Calculated properties

RPBE on rescaled r2SCAN geometries predicts that an excess nitrogen atom in a-Al<sub>60</sub>Ti<sub>40</sub> (in one cell, at the highest saddle of the easiest endless path, with nearby atoms Al 1.90, Al 1.95, Ti 1.95, Ti 2.18 Å away, without zero-point energy) (remark: not checked against measurements; for H in metallic glasses such barriers are mostly above the measured ones; a learned potential made the glass) has an E<sub>a</sub> for permeation from N<sub>2</sub>(g) per atom of -0.52 eV and an activation energy for diffusion of 1.73 eV. binary-encounter-Bethe (BEB) theory on G0W0 levels//ωB97X-D3(BJ) predicts that gaseous GeF4(NH3) (name: amminetetrafluorogermanium) (remark: not checked against measurements) has a 200 eV total electron ionisation (EI) cross-section of 9.16 Å², a 500 eV total electron ionisation (EI) cross-section of 5.95 Å² and a 1000 eV total electron ionisation (EI) cross-section of 3.76 Å². r2SCAN gives polar o-ZrO<sub>2</sub> with 12.5% of the cations replaced by Ho and 3.12% of the O sites left vacant as compensation (zero stress, one Zr<sub>28</sub>Ho<sub>4</sub>O<sub>62</sub> special quasirandom structure (SQS)) (remark: a more distorted form of the stress-free polar phase is lower) a direction-averaged clamped-strain static permittivity of 25.9, an ε<sub>aa</sub>(0) at fixed strain, a being the long axis of 21.1, a κ along b (static, fixed strain) of 26.1 and a static relative permittivity ε<sub>r</sub> along the polar c-axis at constant strain of 30.6. r2SCAN predicts that a pair made of aluminum substituting for zinc and nitrogen substituting for selenium (Al<sub>Zn</sub>–N<sub>Se</sub>) in cubic ZnSe (charge 0, atom: N with 1 Al at 1.85 Å and 3 Zn at 2.02 Å, part of the defect) has a ground-state Bader charge of N of -1.76 e. r2SCAN+rVV10 predicts that a bilayer of H-WSTe (S-W-Te from the bottom) on H-WSTe (Te-W-S from the bottom) with its upper layer shifted 5/12 of the cell's long diagonal from AbA AbA stacking (sites lettered from the bottom, anions in capitals, AbA BcB is at 1/3) (remark: not checked against measurements) has a stacking energy relative to AbA BcB of 9.87 meV per unit cell, a perpendicular distance between facing atomic planes of neighbouring layers of 3.089 angstrom and a change in electrostatic potential from the bottom vacuum to the top vacuum of -49.9 mV. TASK on r2SCAN+rVV10 geometries predicts that a zero-bias MIM junction of FE HfO<sub>2</sub>(111) (Pca2_1) with Ru(0001) on both sides (6 cation planes thick, hcp Ru strained to fit the film, abrupt single-domain model, polarization counted from cubic fluorite, with 1/2 N added for each outermost cation at its top interface) (remark: not checked against measurements) has a difference in average electron barrier height of the two interfaces (polarization up minus down) of -0.08 eV. HSE06 gives a pair made of the silicon vacancy and an interstitial hydrogen atom (V<sub>Si</sub>–H<sub>i</sub>) in low quartz (SiO<sub>2</sub>) (spin-polarized, total moment 0 μB at charge state -1 and 1 μB at charge state -2) (remark: one charge is never the lowest (negative U)) a (1-/2-) double acceptor level above the valence band of 4.54 eV and a (1-/2-) double acceptor level below the conduction band of 3.29 eV. binary-encounter-Bethe (BEB) theory on Hartree-Fock orbitals with an ωB97M-V threshold gives gaseous AsOCl3 (name: trichlorooxoarsenic) (remark: this method missed its lab check) a peak total electron-impact ionisation cross-section of 12.7 Å². LDA gives a bilayer of GaSe-type Ga2SSe (Se-Ga-Ga-S from the bottom) on GaSe sliding from AbbA BccB to AbbA CaaC stacking (registry given bottom first, anions in caps, strained to a shared lattice constant a) (remark: not checked against measurements; the LDA lacks long-range dispersion) an interlayer binding energy (in AbbA CaaC stacking) of 8.88 meV/Å². PBEsol ΔSCF on r2SCAN+rVV10 geometries gives a surface O atom (bonded to Hf, and to Ti of the adsorbate; accepting an H bond from O; level with the adsorbate-free surface's top heavy atom) beside the adsorbed product of the step O-Ti(OiPr)3* + H2O → O-Ti(OH)(OiPr)2* + iPrOH (earlier: Ti(OiPr)4 binds at O-H and loses OiPr as iPrOH) on (-111)-oriented monoclinic HfO<sub>2</sub> after surface hydroxylation (2.3 × 10¹⁴ terminal and 2.3 × 10¹⁴ bridging OH groups/cm²) (coverage 0.76 × 10¹⁴ cm⁻²) (remark: its lab check passed, but had no case like this; the product may have lower forms) an O 1s BE (vs. E<sub>vac</sub> of the adsorbate-free surface, one-point calibration to experiment) of 535.27 eV and an O 1s chemical shift referenced to the substrate's own O 1s line of -0.08 eV. r2SCAN+rVV10 gives polar orthorhombic (Pca21) HfO2 with Mg on 3.12% of the cation sites and compensating vacancies on 1.56% of the O sites ((001) film at +2% biaxial strain, one quasi-random Hf31MgO63 cell, uniform polarization reversal with oxygen crossing the cation planes, through Pbcm) a V/N<sub>cation</sub> at the transition state of 33.01 Å3 and a theoretical VBM–CBM gap (at the transition state) of 3.7 eV. PBE0-D3(BJ)/SMD//B3LYP-D4 with 12 explicit outer waters predicts that [TiO(H<sub>2</sub>O)<sub>5</sub>]²⁺(aq) + C<sub>6</sub>H<sub>6</sub>O(aq) ⇌ [Ti(C<sub>6</sub>H<sub>5</sub>O)(OH)(H<sub>2</sub>O)<sub>4</sub>]²⁺(aq) + H<sub>2</sub>O (ligand, in any protonation state: phenolate) (remark: not checked against measurements, and ωB97M-V/SMD's mean absolute error on binding constants is 2.5 log units) has a log K at 25 °C of 2.9.